r2SCAN+D3(BJ)-ATM+SOC gives a Cl atom occupying a Te lattice site (Cl_Te) (site 2 of 4) in Cd3Hg3S2Te4 (space group Pm) (sublattice concentration 1/8) an energy of substitution of -0.33 eV.